Computed values

We ran r2SCAN molecular dynamics on one impact of a neutral 25 eV Ar atom on (2×1)-reconstructed Si0.5Ge0.5(100) surface with every dimer atom capped by a single Cl (incident along the normal, aimed at a point 0.1 Å from the middle of the widest gap between the top atoms, on a line that passes 1.85 Å from Ge 1.2 Å below the top and 0.23 Å from Ge 2.5 Å below the top, slab at 0 K) (remark: one trajectory, not a mean) and found that its maximum Cl recoil energy in the slab is 0.13 eV.